Calculated properties

formula  system  theory  result
aqueous [La(HPO4)(H2O)8]⁺  capped square antiprismatic, singlet, ligand bound by 1 phosphoryl O, protonated at phosphoryl O; ligand, in any protonation state: phosphate  ωB97M-V/SMD//B3LYP-D4 with no outer waters  intrinsic atomic orbital (IAO) charge of the La atom 1.70 e; partial charge of the coordinated HPO4 group in the intrinsic atomic orbital basis -1.50 e; mean q_IAO per H₂O ligand 0.10 e; intrinsic atomic orbital (IAO) charge of the most positive hydrogen 0.426 e
[LaF4(H2O)3]⁻ in aqueous solution  distorted pentagonal bipyramidal, singlet  ωB97M-V/SMD//B3LYP-D4 with no outer waters  intrinsic atomic orbital (IAO) charge of the La atom 1.72 e; average F ligand charge (IAO) -0.71 e; mean q_IAO per H₂O ligand 0.04 e; intrinsic atomic orbital (IAO) charge of the most positive hydrogen 0.416 e
[La(NH3)(OH)(H2O)7]2+ (solvent: water)  tricapped trigonal prismatic, singlet  ωB97M-V/SMD//B3LYP-D4 with no outer waters  intrinsic atomic orbital (IAO) charge of the La atom 1.70 e; intrinsic atomic orbital charge on the ammonia ligand 0.17 e; mean q_IAO per H₂O ligand 0.10 e; OH ligand charge (IAO) -0.58 e; intrinsic atomic orbital (IAO) charge of the most positive hydrogen 0.426 e